We ran r2SCAN on an In atom (bonded to 6 O at 2.06 to 2.45 Å) in melt-quenched amorphous InGaZnO4 (quench rate 3 K/ps) (quenched structure 1, no defects) (remark: such values missed their lab check, which had only other elements; a learned potential made the glass; the sign means little, as η is near 1) and found that its C_Q (e²qQ/h) of ¹¹⁵In is 154 MHz and its ηQ is 0.96.